OH/Si(111) at 1 ML coverage (one OH atop each surface Si), band of the bend of OH bonded to Si (4 modes per cell) at the reacting site after the step O-H* + SiMe3(NMe2) → O-SiMe3* + HNMe2, cell area 1.2 nm² / GGA-PBEsol (remark: not checked against measurements; an idealized termination; the product may have lower forms; rough, from few k-points) / absolute IR intensity A per cell (E ∥ surface, both directions summed) 380 km/mol
polar-oriented GaN with SiO$_2$ overlayers, Si atom (bonded to 3 O at 1.62 to 1.65 Å and 1 Ga at 2.49 Å; 2.9 Å from the defect's centre; 1.7 Å into the amorphous SiO2 from the interface at the Ga face (0001) of GaN) at an O vacancy with added H (charge -1; 0.9 Å into the amorphous SiO2 from the interface at the Ga face (0001) of GaN) in a stack / PBEsol ΔSCF on HSE06 geometries (remark: atoms' shifts narrowly missed their lab check; one small model of the interface; atoms move off their sites; the frozen core made Si's shifts 12% too large in test molecules) / Si 2p CLS vs. the same atom with the defect absent -1.18 eV / initial-state contribution to the Si 2p core-level shift relative to the same atom without the defect -0.58 eV / final-state contribution to the Si 2p core-level shift relative to the same atom without the defect -0.60 eV
amorphous Hf2Si2O5N2, reaction Si-O + HCl → Si-Cl + H-O of one molecule with one Si-O bond, at one 1.58 Å bond picked for a low transition state, with the attacked Si bonded to 4 O, and the leaving O to 1 Si and 1 Hf at an angle of 139° to the bond / r²SCAN on r²SCAN+rVV10 geometries (remark: the same calculation in r2SCAN+rVV10 missed its lab check on reaction energies; a learned potential made the glass; other bonds change too; the search is unsure in glasses with a metal; the molecule splits at another bond first; the attacked bond doesn't fully break) / net reaction energy E$_{rxn}$ (reference: molecule in vacuum and empty glass matrix, negative values favorable) 0.85 eV
ordered Hf$_{0.5}$Zr$_{0.5}$O$_2$ (Pc, no. 7), yttrium substituting for zirconium adjacent to tantalum substituting for hafnium, polar orthorhombic phase, Hf and Zr in alternate (001) planes, charge -1, spin 1/2, about C1 symmetry, nucleus: O with 1 Ta at 2.04 Å, 1 Zr at 2.14 Å and 1 Hf at 2.16 Å, 2.04 Å from the atom with the most spin / PBEsol on HSE06 geometries / ¹⁷O Fermi contact term 3.99 MHz / ¹⁷O anisotropic HFCC A$_{aniso}$ (A∥ = A$_{iso}$ + 2A_aniso) -2.86 MHz / ¹⁷O nuclear quadrupole coupling e²Qq/h 2.20 MHz / site spin magnetisation (Voronoi-cell integration) 0.037 electrons
bilayer of MoSiGeN4 (N-Ge-N-Mo-N-Si-N from the bottom) on WSi2N4 in AbBcBbA BcCaCcB stacking, anion positions in capital letters, lowest plane first, strained to remove the lattice mismatch / HSE06 on r²SCAN+rVV10 geometries (remark: not checked against measurements) / calculated electronic band gap 1.11 eV
amorphous In-Ga-Zn-O (In:Ga:Zn = 1:1:2), Zn atom (bonded to 4 O; 2.49 Å from the defect) at an O vacancy holding two H (charge 0; as two H on metals; the missing O was bonded to 1 In, 1 Ga and 2 Zn; nearest metals In at 2.1 Å, Zn at 2.1 Å, Zn at 2.1 Å, Ga at 2.5 Å and Zn at 3.4 Å) / LAK on r²SCAN geometries (remark: such values missed their lab check; a learned potential made the glass) / C_Q(⁶⁷Zn) -16.8 MHz
the gas-phase ion-pair formation e⁻ + Sn(OMe)4 → Sn(OMe)3⁻ + OCH3⁺ (rearranged) + e⁻ / CCSD(T)//ωB97X-D3(BJ) (remark: not checked against measurements) / thermochemical reaction threshold ΔE(0 K) 7.27 eV
bare monoclinic HfO2(-111), C atom (in C6H18N3Zr; bonded to 3 H and N; one of 6 alike) of the adsorbed product of the step Zr(NMe2)4 → Zr(NMe2)3* + NMe2*, coverage 0.76 per nm² / r²SCAN ΔSCF on r²SCAN+rVV10 geometries (remark: not checked against measurements; the product may have lower forms) / shift in C 1s binding energy from C bonded to 3 H and N in gas-phase Zr(NMe2)4 (mean over 8 atoms) -0.12 eV / initial-state part of the C 1s shift (relative to C bonded to 3 H and N in gaseous Zr(NMe2)4, a mean over 8 such atoms) 1.04 eV / ΔE$_{FS}$(C 1s) relative to C bonded to 3 H and N in gaseous Zr(NMe2)4, averaged over 8 such atoms -1.16 eV
extra Pt atom in fluorosilicate glass (SiOF) with 7% F, net charge -1, mean of per-cell minimum-energy sites / r²SCAN (remark: this method missed its lab check; the glass is a bond-switching model) / minimum interatomic distance to Pt 2.11 angstrom
the first transition state in the aqueous cleavage of the Si-O bond of Si(OH)3-OSi(NH2)3 (a cluster model of silicon oxynitride) by water, 3 further explicit waters, in pure water, associative path; at this point: Si-O forms / ωB97M-V/SMD//B3LYP-D4 / Si(central)–O(leaving) Wiberg index 0.70 / IAO-derived charge of the silicon center 1.90 e / intrinsic atomic orbital (IAO) charge of the departing oxygen -1.01 e / Wiberg bond order (WBO) of the forming silicon–oxygen bond 0.22
Al$_7$BN$_8$ (Cm, no. 8), scandium substituting for aluminum, ordered-alloy cell, site 4b, N coordination number 4, mean interatomic distance to these N atoms 1.90 Å / DD-RSH-CAM (remark: less sure for a partly filled d or f shell) / trap level E$_t$ − E$_v$ (2+/0) 1.32 eV / trap depth E$_c$ − E$_t$ (2+/0) 4.58 eV / trap level E$_t$ − E$_v$ (0/-) 5.03 eV / trap depth E$_c$ − E$_t$ (0/-) 0.86 eV
amorphous In-Ga-Zn-O (In:Ga:Zn = 2:1:3), O atom (neighbours Ga at 1.84 Å (which has 4 O), Zn at 1.87 Å (4 O), In at 2.19 Å (6 O); 2.65 Å from the defect) at an O vacancy (charge +2; the missing O was bonded to 2 In and 1 Zn; nearest metals In at 2.3 Å, In at 2.5 Å, Zn at 2.8 Å, Ga at 2.9 Å and Ga at 3.0 Å) / LAK on r²SCAN geometries (remark: such values missed their lab check; a learned potential made the glass) / C_Q(¹⁷O) 4.82 MHz / quadrupolar asymmetry parameter η$_Q$ 0.52
N$_6$Ta$_5$ (P6$_3$/mcm, no. 193), bound O–vacancy pair, with the vacancy on the Ta site,, lowest-energy Ta site, O coordinated by 2 Ta and 4 N, vacancy formation energy included, O from H$_2$O with H$_2$ released, Ta referenced to the pure element / r²SCAN+rVV10 on rescaled r²SCAN geometries (remark: not checked against measurements; the real crystal is probably full of vacancies, unlike this ideal one; a site further from the vacancy may bind it more) / solution energy E$_{sol}$ excluding zero-point energy 3.28 eV / zero-point-corrected dissolution energy (zero-point term from r²SCAN) 3.08 eV
amorphous In-Zn oxide (In:Zn = 1:5), Zn atom (with a share of the trapped electrons; neighbours O at 1.95 and 1.95 Å; nearest metal In at 2.60 Å; 4.07 Å from the defect) at interstitial H (charge -1; as a hydroxyl; nearest metals Zn at 2.5 Å, Zn at 2.5 Å, Zn at 2.6 Å, Zn at 2.7 Å and In at 2.9 Å) / LAK ΔSCF on r²SCAN geometries (remark: not checked against measurements; a learned potential made the glass; it may ionize in a larger cell; metals trap two of the electrons, and in HSE06 such forms are almost never as stable as charge +1; includes a lasting rearrangement of the glass; without the cell's charged background, about 0.2 eV higher per unit of positive charge) / Zn 2p BE shift vs. mean Zn BE of the defect-free film 0.08 eV
short-circuited Rh(111)/Hf$_{0.5}$Zr$_{0.5}$O$_2$(111)/Rh(111) capacitor with the film in the ferroelectric Pca2_1 phase, 6 cation planes thick, ordered alloy, fcc Rh strained to fit the film, abrupt single-domain model, polarization counted from cubic fluorite, with 1/2 F added for each outermost cation at its top interface / LDA on r²SCAN+rVV10 geometries (remark: not checked against measurements; rough, as the potential in the film isn't linear) / difference in electron barrier height averaged over both contacts (upward minus downward polarisation) 0.19 eV
Al$_2$O$_3$ on SiO$_2$ (both amorphous), O atom (bonded to 3 Al at 1.77 to 1.82 Å; 2.2 Å from the defect's centre; 2.8 Å into the amorphous Al2O3 from the interface) at an O vacancy (charge 0; 2.6 Å into the amorphous Al2O3 from the interface) in a stack / PBEsol ΔSCF on HSE06 geometries (remark: atoms' shifts narrowly missed their lab check; one small model of the interface) / O 1s CLS vs. mean BE inside defect-free a-Al$_2$O$_3$ 0.57 eV / initial-state O 1s CLS vs. the mean line of the defect-free a-Al$_2$O$_3$ interior 0.68 eV / O 1s CLS, screening part (ref. mean line inside defect-free a-Al$_2$O$_3$) -0.11 eV